Calculated properties

r²SCAN+rVV10 gives an F atom (in F3W; bonded to W, and to Ru of the surface; one of 2 alike) of the adsorbed product of the step WF4* → WF3* + F* (earlier: WF6 dissociates at its bond to F, then the fragment gives F to the face) on pristine ruthenium (0001) substrate (coverage 0.99 per nm²) (remark: the product may have lower forms) a bond length F-W of 1.96 Å, a bond length F-Ru (to the surface) of 2.22 Å and a height above the adsorbate-free surface's top heavy atom of 2.2 Å.
r²SCAN+rVV10 predicts that an F atom (bonded to W; one of 4 alike) of intact adsorbed WF6 on bare alpha-Al$_{2}$O$_{3}$ (0001) (coverage 0.73 per nm²) (remark: partly dissociated, with a bond stretched by over 18%; at best metastable, as a reacted form is lower; a bond of the surface opens) has a bond length F-W of 1.85 Å and a height above the adsorbate-free surface's top heavy atom of 2.7 Å.
r²SCAN+rVV10 predicts that an F atom (bonded to W, and to Ga of the surface) of intact adsorbed WF6 on bare amorphous InGaZnO$_{4}$ substrate (coverage 0.86 per nm²) (remark: one small patch, and a learned potential made the glass; partly dissociated, with a bond stretched by over 18%; a bond of the surface opens) has a bond length F-W of 2.24 Å, a bond length F-Ga (to the surface) of 1.84 Å and a height above the adsorbate-free surface's top heavy atom of 0.5 Å.